Simulation summary

- an O vacancy with added F near the interface of monoclinic HfO2(001) on amorphous SiO2, 1.5 Å into the monoclinic HfO2 from interface 1: HISS (remark: one site in one model; the same calculation in HSE06 missed its lab check) E_t − E_V (+1/-1, m-HfO2) 5.64 eV